Computed values

a-GaZnO (Ga:Zn = 1:1), O atom (bonded to 2 Ga and 1 Zn; 3.69 Å from the defect) at interstitial H (charge +1; as a hydroxyl; nearest metals Ga at 2.4 Å, Ga at 2.4 Å, Zn at 2.5 Å, Zn at 2.6 Å and Zn at 2.9 Å) by r²SCAN (remark: not checked against measurements; a learned potential made the glass; without the cell's charged background, about 0.2 eV higher per unit of positive charge; with the core hole its sign may differ) -> initial-state O 1s core-level binding energy shift relative to the O average in the defect-free film 0.64 eV, initial-state ΔBE(O 1s) vs. the same atom without the defect 0.27 eV